First-principles data

## WMo<sub>3</sub>S<sub>8</sub> (tungsten molybdenum sulfide) in P-6m2, #187, +1.5% [11-20] uniaxial strain
GFN1-xTB (tight binding) results
remark: doubtful: it relaxed to a cell whose proportions differ from the given one's by over 8%
directionally averaged hole effective mass (harmonic mean): 0.845 m_e
E<sub>strained</sub> − E<sub>unstrained</sub>: 1.780 meV/atom
uniaxial stress (+ tensile, − compressive): 2.142 GPa

## germanium phosphide, sheet, -1% in-plane biaxial strain
r2SCAN results
mean NN distance: 2.330 angstrom
thickness t measured between outermost atomic centres: 4.932 angstrom
shortest P–neighbor distance in the first coordination shell: 2.326 angstrom
maximum first-shell bond length around phosphorus: 2.362 angstrom